DFT results

When a (110) slab of FeCrSi in F-43m (5.6 Å thick film) is calculated with r2SCAN+SOC (remark: doubtful), the work function is 4.54 eV.

We ran r2SCAN on a neutral W-site vacancy (8-fold site) in W6PCl17 in Imm2 (supercell of 24 atoms) and found that its M_tot per cell is 0.000 Bohr magnetons and its maximum site-projected spin moment is 0.397 Bohr magnetons.

We ran HSE06 on SrTeO3 in P21/c and found that its theoretical max. energy gap near E_F is 5.096 eV and its theoretical occupied-unoccupied gap is 5.096 eV.

When La2Ni4AuSb3 in P-4m2 is calculated with PBEsol+DMFT, the maximum PM-phase persistent d-shell moment is 0.056 Bohr magnetons, the largest instantaneous d-electron local moment is 0.967 Bohr magnetons and the mass enhancement factor is 1.240.

When a (11-20) slab of Zn3HgSe4 in P3m1 (6.1 Å thick film) is calculated with PBEsol, the surface energy γ is 0.30 J/m2.

When a (001) slab of Pd2Co in I4/mmm (16.6 Å thick film) is calculated with SOGGA (remark: doubtful: it includes the strain energy of another functional's geometry), the surface energy γ is 1.91 J/m2.

When Cs2TeO2F4 in C2/m is calculated with r2SCAN, the CBM effective mass is 0.85 m_0.

When a (010) film of GaNi2P (≈8-Å-thick layer, indices in the ordered crystal's lattice basis) is calculated with PBEsol, the DOS within ~0.2 eV of E_F is 0.564 states/eV per atom.